Computed values

DFT (PBEsol) predicts that orthorhombic Ca2K3O6Sb in Fddd (uniaxial strain ∥ [010]: -3.6%) has a V/N of 14.5 Å³/atom. rev-vdW-DF2 gives InAlB2N4 in P3m1 a V/N of 9.2 Å³/atom. DFT (PBE) gives rhombohedral LiPd2Y3Zn2 in R-3m a V/N of 23.1 Å³/atom. DFT (PBE) gives CuAu-I ordered InGaAs2 in P-4m2 (+2% uniaxial strain along [110]) a V/N of 27.0 Å³/atom.